Simulation summary

SnB₂O₃F₂ in P31m, T = 300 K
functional: r2SCAN+rVV10
frequency below which heat is carried in 100 nm grains (50%): 123 cm-1
frequency below which heat is carried in 100 nm grains (90%): 609 cm-1

GaCr₅Se₈ in F4̄3m, T = 600 K
functional: DFT (r2SCAN)
frequency below which heat is carried in 100 nm grains (50%): 54 cm-1
frequency below which heat is carried in 100 nm grains (90%): 120 cm-1

Ba2SrO3 in Immm, at 300 K
functional: DFT (r2SCAN)
frequency below which heat is carried in 100 nm grains (50%): 73 cm-1
frequency below which heat is carried in 100 nm grains (90%): 312 cm-1

NaCaMn2(HPO4)2(PO4) in C2/c, at 300 K
functional: r2SCAN+U
frequency below which heat is carried in 100 nm grains (50%): 65 cm-1
frequency below which heat is carried in 100 nm grains (90%): 207 cm-1

RbNbOBr₄ in C2, T = 300 K
functional: r2SCAN+rVV10
frequency below which heat is carried in 100 nm grains (50%): 62 cm-1
frequency below which heat is carried in 100 nm grains (90%): 802 cm-1

phenacite-type dilithium tungstate, T = 600 K
functional: DFT (r2SCAN)
frequency below which heat is carried in 100 nm grains (50%): 37 cm-1
frequency below which heat is carried in 100 nm grains (90%): 170 cm-1

CuAlF6 in R-3, at 300 K
functional: DFT (r2SCAN)
frequency below which heat is carried in 100 nm grains (50%): 116 cm-1
frequency below which heat is carried in 100 nm grains (90%): 290 cm-1

MgZn₄Te₅ in P3m1, T = 300 K
functional: r2SCAN+rVV10
frequency below which heat is carried in 100 nm grains (50%): 52 cm-1
frequency below which heat is carried in 100 nm grains (90%): 91 cm-1